With r²SCAN+D3(BJ)-ATM+SOC, we obtain for Pt₈Cu (I4/mmm, tetragonal) a formation energy of 0.0 eV atom⁻¹.
With hybrid DFT (HSE06), we obtain for NaCl-type cadmium(II) sulfide ([001] axis strained by +4.5%, remaining dimensions unchanged) a calculated E_g^dir of 2.328 eV, an elastic strain energy of 14.04 meV/atom and a uniaxial stress (+ tensile, − compressive) of 4.476 GPa. When unstrained CdS (wurtzite, P63mc) is measured, the band gap is 2.5 eV (bulk).
With MACE-MPA-0 (machine-learned potential), we obtain for Zr₆ScGa₂P₃ (C2/m, monoclinic) a lowest ω_opt(Γ) (< 0 if imaginary) of 65.45 cm-1.
With DFT-LDA, we obtain for Mg₄GeSe₅ (I4/m, tetragonal) a calculated electronic band gap of 1.0 eV.
Calculations on MnAl₂ (P6/mmm, hexagonal) with DFT-LDA (remark: not the ground state) yield a calculated electronic band gap of 0.0 eV.
Calculations on Ti4AgZn (P4/mmm) with rMS-RPBEl (remark: doubtful: it includes the strain energy of another functional's geometry) yield a formation energy of -0.1 eV atom⁻¹.
With DFT (r2SCAN), we obtain for Cs₄OI₂ (I4/mmm, tetragonal) a volume of 48 Å³ per atom.
Calculations on CoCuPd₈ (Cmmm, orthorhombic) with vdW-DF yield a calculated electronic band gap of 0.0 eV.